DFT results

compound  symmetry  system  functional  remark  result  observed
kesterite AgCuZnSnSe<sub>4</sub>  -  vacant Cu site (Va<sub>Cu</sub>), Δμ at the growth limit of lowest defect ΔH<sub>f</sub>  r²SCAN+rVV10 with HSE06 band edges  -  formation energy with Fermi level in mid gap 0.26 eV  -
EuCuIn4  Cmcm  (001) surface, ending in In over In and In  r²SCAN  -  work function 4.15 eV  -
GaN (gallium(III) nitride)  -  O–O defect pair (O<sub>N</sub>–O<sub>N</sub>)  r²SCAN  -  lowest energy found relative to the nearest pair (charge +2, 4.5 Å apart) -0.16 eV  -
rhombohedral bismuth triselenide  -  -  r²SCAN+rVV10  -  formation energy -0.44 eV/atom  formation enthalpy -140 kJ/mol (tetradymite type, 273 K)
La5B2N6  C2/m  neutral N vacancy, site 4i at 0.34 0 0.92, N-rich  r²SCAN  -  unrelaxed formation energy 3.51 eV  -
orthorhombic CdZn<sub>4</sub>Se<sub>4</sub>S  Imm2  vacant Zn site (Va<sub>Zn</sub>), 4d site at (0, 0.2, 0.02)  r²SCAN with HSE06 band edges  further charges may be stable  emission width at 300 K (electron capture at charge -1) 0.33 eV  -
monoclinic Li<sub>2</sub>Sn(OH)<sub>6</sub> (lithium hexahydroxostannate)  P2<sub>1</sub>/c  (001) slab, outermost layer H, subsurface O, from the bulk band edges  r²SCAN  -  ionization energy 6.58 eV  -
triclinic zinc gallium fluoride Zn<sub>2</sub>GaF<sub>8</sub>  P-1  -  r²SCAN+rVV10  -  net magnetic moment 0.09 μB/atom  -
cubic calcium yttrium oxide CaY<sub>2</sub>O<sub>4</sub>  Fd-3m  (111) slab, outermost layer a half-occupied layer of Y, subsurface Ca, from the bulk band edges  r²SCAN  -  electron affinity -1.34 eV  -
tetragonal SrMnAsF  P4/nmm  (102) slab, outermost layer MnF, subsurface As, from the bulk band edges  HSE06  -  ionization energy 3.96 eV  -
cubic Cr<sub>4</sub>GeS<sub>8</sub>  F-43m  (111) slab, outermost layer Cr, subsurface 4 S, from the bulk band edges  r²SCAN  -  ionization energy 4.70 eV  -
YAlO3  Pnma  interstitial O, in the growth that favours it most  r²SCAN with HSE06 band edges  further charges may be stable  formation energy with Fermi level in mid gap 3.86 eV  -